Simulation summary

Task: estimate the r2SCAN meta-GGA result for Y2MgCu9 (#166).
Answer: field gradient Vzz (Mg) 0.66 ×10²¹ V/m², field gradient's asymmetry (Mg) 0.00, quadrupole coupling size (Mg) 3.15 MHz and highest NQR line (Mg) 0.946 MHz

Task: estimate the r2SCAN+rVV10 result for Al2SbSe4 (P4/nnc).
Answer: field gradient Vzz (Sb) -35.5 ×10²¹ V/m², field gradient's asymmetry (Sb) 0.00, quadrupole coupling size (Sb) 466 MHz, highest NQR line (Sb) 140 MHz, field gradient Vzz (Se) -7.47 ×10²¹ V/m² and field gradient's asymmetry (Se) 0.65

Task: estimate the r2SCAN meta-GGA result for ZnH2C4O4 (C2/c).
Answer: field gradient Vzz (Zn) -0.96 ×10²¹ V/m², field gradient's asymmetry (Zn) 0.50, quadrupole coupling size (Zn) 2.83 MHz, highest NQR line (Zn) 0.813 MHz, field gradient Vzz (H) 2.74 ×10²¹ V/m² and field gradient's asymmetry (H) 0.05

Task: estimate the r2SCAN+U result for Ca2CuO2F2 (#139).
Answer: field gradient Vzz (Ca) -0.52 ×10²¹ V/m², field gradient's asymmetry (Ca) 0.00, quadrupole coupling size (Ca) 0.517 MHz, highest NQR line (Ca) 0.111 MHz, field gradient Vzz (Cu) -2.91 ×10²¹ V/m² and field gradient's asymmetry (Cu) 0.00

Q: What does r2SCAN meta-GGA give for YNiCu2Ga4 (R-3m)?
A: The field gradient Vzz (Cu) is -0.07 ×10²¹ V/m², the field gradient's asymmetry (Cu) is 0.00, the quadrupole coupling size (Cu) is 0.388 MHz and the highest NQR line (Cu) is 0.194 MHz.

Task: estimate the r2SCAN meta-GGA result for Zr6PtSe2 (#189).
Answer: field gradient Vzz (Se) -3.11 ×10²¹ V/m² and field gradient's asymmetry (Se) 0.00

Q: What does r2SCAN meta-GGA give for Mn2Fe2NiIrAl2 (#115)?
A: The field gradient Vzz (Mn) is -2.75 ×10²¹ V/m², the field gradient's asymmetry (Mn) is 0.79, the quadrupole coupling size (Mn) is 21.9 MHz, the highest NQR line (Mn) is 6.00 MHz, the field gradient Vzz (Ni) is -1.63 ×10²¹ V/m² and the field gradient's asymmetry (Ni) is 0.64.

Task: estimate the r2SCAN meta-GGA result for Ba3In2MoO9 (#71).
Answer: field gradient Vzz (Mo) 1.23 ×10²¹ V/m², field gradient's asymmetry (Mo) 0.67, quadrupole coupling size (Mo) 0.653 MHz and highest NQR line (Mo) 0.183 MHz

Q: What does r2SCAN meta-GGA give for SrGa (#63)?
A: The field gradient Vzz (Sr) is 0.28 ×10²¹ V/m², the field gradient's asymmetry (Sr) is 0.99, the quadrupole coupling size (Sr) is 2.05 MHz, the highest NQR line (Sr) is 0.313 MHz, the field gradient Vzz (Ga) is -3.36 ×10²¹ V/m² and the field gradient's asymmetry (Ga) is 0.05.

Q: What does r2SCAN meta-GGA give for Y2Co2SnSiC (#8)?
A: The field gradient Vzz (Sn) is 10.8 ×10²¹ V/m², the field gradient's asymmetry (Sn) is 0.11, the field gradient Vzz (Si) is 4.34 ×10²¹ V/m², the field gradient's asymmetry (Si) is 0.19, the field gradient Vzz (C) is -3.01 ×10²¹ V/m² and the field gradient's asymmetry (C) is 0.41.

Q: What does r2SCAN meta-GGA give for Mg16Al12Sn (#8)?
A: The field gradient Vzz (Sn) is 6.02 ×10²¹ V/m² and the field gradient's asymmetry (Sn) is 0.38.

Task: estimate the r2SCAN meta-GGA result for Ta2Pd9Cu (P4/mmm).
Answer: field gradient Vzz (Ta) -1.31 ×10²¹ V/m², field gradient's asymmetry (Ta) 0.00, quadrupole coupling size (Ta) 100 MHz, highest NQR line (Ta) 21.5 MHz, field gradient Vzz (Cu) 0.61 ×10²¹ V/m² and field gradient's asymmetry (Cu) 0.00